crystal & space group & system & theory & remark & formation energy [eV/atom] & observed \\
\hline
Mg3BeN2O & P4/mmm & - & LAK & - & -1.48 & - \\
Cs2PbTe2 & Ibam & - & HSE & - & -0.90 & - \\
Zn3Hg3Se5Te & C2/m & - & MS1 & doubtful: it includes the strain energy of another functional's geometry & -0.13 & - \\
paraelectric lithium niobate & R-3c & - & GGA-PBEsol & - & -2.60 & LiNbO3 (hexagonal, R3c): formation enthalpy = -2.8299 eV/atom (298 K) \\
Pt2CoAl3 & P4/mmm & - & r2SCAN-L & - & -0.78 & - \\
Li2MgCl4 & Cmmm & - & PBEsol+D3(BJ) & doubtful: it includes the strain energy of another functional's geometry & -2.00 & - \\
Ag2Cu3PdSn2 & Pm & - & r²SCAN & - & -0.03 & - \\
Ti3Pt2NiSi3 & Imm2 & - & GGA-PBEsol & - & -0.91 & - \\
TiNi3 & I4/mmm & - & r²SCAN & - & -0.41 & TiNi3 (P63/mmc): formation enthalpy = -138.8 kJ/mol (298 K) \\
Y2PdMn3In4 & P-4m2 & - & PET-OMat-S (machine-learned potential) & - & -0.09 & - \\
ordered HfS0.5Te1.5 & P-3m1 & - & r2SCAN+rVV10 & - & -1.18 & - \\
Sc6PSb5 & C2/m & - & r²SCAN & - & -1.19 & - \\
In2SnGeTe4 & P-1 & P-1 order & GGA-PBEsol & - & -0.22 & - \\
FeCoAl2 & P4/mmm & - & RPA@PBEsol & doubtful: it includes the strain energy of another functional's geometry & -0.37 & - \\
La3Cu2Zn4 & C2/m & - & r2SCAN+D3(BJ)-ATM & - & -0.29 & - \\
CdBe3S3Se & Pmm2 & - & LDA & - & -0.93 & - \\